## CaO$_{6}$S$_{2}$, Na replacing Ca in a sheet, 1 out of 4
LDA results
net spin moment of the cell: 1 μB
largest spin moment on one atom: 0.046 μB

## cubic Hf$_{3}$O$_{8}$Si (P$\bar{4}$3m, no. 215), Bi replacing Si, 1 out of 4
optB86b-vdW results
net spin moment of the cell: 0.999 μB
largest spin moment on one atom: 0.200 μB

## monoclinic Cr$_{2}$GaO$_{8}$Rb (C2/m, no. 12), vanadium replacing Cr, 1 out of 6
TASK results
net spin moment of the cell: 1 μB
largest spin moment on one atom: 0.732 μB

## monoclinic iron(II) pyrophosphate (Fe$_{2}$P$_{2}$O$_{7}$) (C2/m, no. 12), neutral missing O atom (site 3 of 3), 33-atom supercell
PBEsol results
net spin moment of the cell: 24 μB
largest spin moment on one atom: 3.497 μB

## monoclinic As$_{2}$Cs$_{2}$Li$_{3}$Na (Pm, no. 6), neutral antisite Na on the As sublattice (next to 4 Li and 2 Na), 32-atom supercell
r²SCAN results
net spin moment of the cell: 2 μB
largest spin moment on one atom: 0.105 μB

## zinc-blende BeS (F-43m), Bi substituting for Be, 6.25% Bi
HSE06 results
remark: doubtful
net spin moment of the cell: 0.250 μB
largest spin moment on one atom: 0.073 μB

## orthorhombic Ni$_{4}$Si$_{4}$V$_{3}$ (Immm, no. 71), neutral missing vanadium atom (6-fold site), 33-atom supercell
LDA results
remark: doubtful
net spin moment of the cell: 0.000 μB

## Cs2CaSe2 (C2/c), neutral Cs vacancy, 30-atom cell
PBEsol results
remark: doubtful
net spin moment of the cell: 0.111 μB
largest spin moment on one atom: 0.045 μB

## hexagonal CuKTe (P6$_{3}$/mmc, no. 194), Zn replacing Cu, 1 out of 8
BEEF-vdW results
remark: doubtful: the moment doesn't fit the electron count, so bands are partly filled on this k-mesh
net spin moment of the cell: 0.633 μB
largest spin moment on one atom: 0.077 μB

## monoclinic Mg$_{4}$S$_{7}$SeZn$_{4}$ (Pm, no. 6), neutral missing Zn atom (site 3 of 4), 32-atom supercell
LDA results
net spin moment of the cell: 1.926 μB
largest spin moment on one atom: 0.284 μB

## ZrCl2I2 (P2/c), neutral Cl vacancy, 30-atom cell
rVV10 results
net spin moment of the cell: 1 μB
largest spin moment on one atom: 0.346 μB

## monoclinic F$_{6}$GeTe$_{2}$Zn$_{3}$ (C2, no. 5), neutral F interstitial, 36-atom supercell
PBEsol results
net spin moment of the cell: 1 μB
largest spin moment on one atom: 0.313 μB

## orthorhombic CdMgTe$_{2}$ (Pmc2$_{1}$, no. 26), Bi replacing Mg, 1 out of 8
r2SCAN+D4 results
net spin moment of the cell: 1 μB
largest spin moment on one atom: 0.430 μB

## scrutinyite (lead(IV) oxide), Gd replacing Pb, 1 out of 8
PBEsol+U results
net spin moment of the cell: 6.003 μB
largest spin moment on one atom: 6.843 μB

## hexagonal silicon dioxide (SiO$_{2}$) (P6$_{3}$22, no. 182), Re replacing Si, 25% Re doping
WC results
net spin moment of the cell: 1 μB

## MnCl2Br2 (P-1), Bi substituting for Mn, 1 in 6
r²SCAN results
net spin moment of the cell: 14 μB
largest spin moment on one atom: 3.068 μB

## monoclinic antimony telluroiodide (SbTeI) (C2/m, no. 12), neutral antisite Te on the Sb sublattice, 36-atom supercell
LDA results
remark: doubtful
net spin moment of the cell: 0.249 μB
largest spin moment on one atom: 0.048 μB

## Heusler Co$_{2}$GaMn (Fm$\bar{3}$m, no. 225), Cd replacing Mn, 1 out of 8
PBEsol results
remark: doubtful
net spin moment of the cell: 28.19 μB

## ZrTeS4, Br substituting for S (next to 2 Te and 1 Zr) in a sheet, 1 in 48
HSE06 results
net spin moment of the cell: 1 μB
largest spin moment on one atom: 0.237 μB

## hexagonal BiRbSn (P6$_{3}$mc, no. 186), Ga replacing Sn, 1 out of 8
HSE06 results
remark: doubtful
net spin moment of the cell: 0.500 μB
largest spin moment on one atom: 0.087 μB

## BaV3O8 (P21/m), Zn substituting for V (site 3 of 3), 1 in 12
PBEsol results
net spin moment of the cell: 1 μB
largest spin moment on one atom: 0.308 μB

## rhombohedral Br$_{6}$Ga$_{2}$Pb (R3, no. 146), Sn replacing Ga (site 1 of 2), 1 out of 8
TM results
net spin moment of the cell: 1 μB
largest spin moment on one atom: 0.288 μB

## monoclinic strontium stannate (SrSnO$_{3}$) (P2$_{1}$/m, no. 11), neutral interstitial H atom, 30-atom supercell
r²SCAN results
net spin moment of the cell: 1 μB
largest spin moment on one atom: 0.185 μB

## trigonal AlF$_{6}$MnTl (P312, no. 149), O replacing F, 1 out of 18
r²SCAN results
net spin moment of the cell: 14 μB
largest spin moment on one atom: 4.424 μB